Computed values

formula	symmetry	case	method	remark	result
GaAu2LuS4	I-4	-	PBEsol	-	lowest zone-centre optic mode frequency (negative when imaginary) -37.39 1/cm
Pd2ZrMg	Fm-3m	-	SevenNet-0 (machine-learned potential)	-	average volume per atom 17.8 Å3/atom
MoWS3Se	P3m1	at 2 GPa	vdW-DF3-opt1	-	theoretical band gap E_g 0.65 eV
Al5Sb3Te3	Pmm2	-	HSE06	-	ΔH_f -0.41 eV per atom
niobium subcarbide	P-3m1	+1.6% biaxial strain in the (10-10) plane	r²SCAN	-	D(E) averaged from about 0.2 eV below to about 0.2 eV above E_F 0.333 states/eV per atom; mean Fermi speed 3.533 10⁵ m/s; E_strained − E_unstrained 9.027 meV per atom; average in-plane stress (tensile positive) 6.238 GPa
ordered CdS0.75Se0.25	I4/mmm	+1% uniaxial strain along [100]	r²SCAN	-	average volume per atom 21.1 Å3/atom
In3PtPd2	P-3m1	-	r²SCAN	-	lattice parameter a 4.613 angstrom; lattice parameter c 5.723 angstrom; theoretical density 11.85 g/cm3; average nearest-neighbour interatomic distance 2.795 angstrom
CuLaTe	P4/nmm	-	WC	-	D(E) averaged from about 0.2 eV below to about 0.2 eV above E_F 0.190 states/eV per atom
zinc-blende AlP	F-43m	-	PBEsol	-	average volume per atom 20.5 Å3/atom
SnGeSi	C2/m	-1.6% biaxial strain in the (100) plane	PBEsol	-	D(E) averaged from about 0.2 eV below to about 0.2 eV above E_F 0.047 states/eV per atom; E_strained − E_unstrained 5.659 meV per atom; average in-plane stress (tensile positive) -2.252 GPa
RbKCs2S2	P-4m2	-	HSE06	doubtful	hole effective mass (harmonic mean over directions) 2.273 mₑ
CuV2Si	P4/mmm	-	HISS	-	average volume per atom 12.3 Å3/atom
IrTa	P4/mmm	-	HSE12s	-	θ_D from elastic constants 330.5 K
VMg3O4	P2/c	-2.4% biaxial strain in the (100) plane	HSE06	-	lattice parameter a 5.237 angstrom; b-axis lattice constant 5.841 angstrom; lattice parameter c 5.028 angstrom; theoretical density 4.282 g/cm3; average nearest-neighbour interatomic distance 2.063 angstrom; shortest bond length from Mg to its first coordination sphere 2.043 angstrom
Mg3Cd2S3Se2	R3m	-	LDA	-	average volume per atom 24.1 Å3/atom
Sb2SSeTe	P21/m	+3% biaxial strain in the (010) plane, other dimensions held	r2SCAN+D3(BJ)	-	lowest zone-centre optic mode frequency (negative when imaginary) 23.50 1/cm